CsSn2Br5 (I4/mcm)
functional: r²SCAN
remark: doubtful
mean electron mass: 0.41 m_e